formula	system	theory	remark	result
near-interface Si dangling bond with three O neighbours in SiO2/Si(001) (model 2)	2.6 Å into the amorphous SiO2 from interface 1, total charge 0, reaction: Si-H + H2O → Si-OH + H2	HISS + transition-state theory with a kT/h prefactor	one path at one site in one model; not checked against measurements	common logarithm of the forward rate coefficient in s⁻¹, with zero-point correction, at 125 °C -9.9; common logarithm of the forward rate coefficient in s⁻¹, with zero-point correction, at 400 °C -0.3
an O vacancy near the interface of SiO2 on Si0.75Ge0.25(001) strained to Si	5.7 Å into the amorphous SiO2 from interface 1, total charge 0, reaction: Si-Si + H2 → Si-H + H-Si	r2SCAN+rVV10 + transition-state theory with a kT/h prefactor	one path at one site in one model; not checked against measurements	common logarithm of the forward rate coefficient in s⁻¹, with zero-point correction, at 125 °C -8.1; common logarithm of the forward rate coefficient in s⁻¹, with zero-point correction, at 400 °C 0.7; base-10 logarithm of the reverse rate constant (s⁻¹) including zero-point energy at 125 °C -28.2; base-10 logarithm of the reverse rate constant (s⁻¹) including zero-point energy at 400 °C -11.2
missing O atom near the interface of SiO2 with 4H-SiC(11-20)	0.0 Å into the amorphous SiO2 from interface 1, total charge 0, reaction: Si-Si + H2 → Si-H + H-Si	RPBE + transition-state theory with a kT/h prefactor	one path at one site in one model; may include a change elsewhere in the stack; the reactants have a lower arrangement; not checked against measurements	common logarithm of the forward rate coefficient in s⁻¹, with zero-point correction, at 125 °C -9.0; common logarithm of the forward rate coefficient in s⁻¹, with zero-point correction, at 400 °C 0.2
Si DB with two Si and one O nearest neighbours near the interface of Si(001)/SiO2/HfO2:La	0.4 Å into the Si from interface 4, the lower (001) face of Si against SiO2, total charge 0, reaction: Si• + H2 → Si-H + H	HSE06 + transition-state theory with a kT/h prefactor	one path at one site in one model; the released atom ends up bonded, not free; this method missed its lab check	common logarithm of the forward rate coefficient in s⁻¹, with zero-point correction, at 125 °C 1.0; common logarithm of the forward rate coefficient in s⁻¹, with zero-point correction, at 400 °C 6.1; base-10 logarithm of the reverse rate constant (s⁻¹) including zero-point energy at 125 °C -4.2; base-10 logarithm of the reverse rate constant (s⁻¹) including zero-point energy at 400 °C 3.0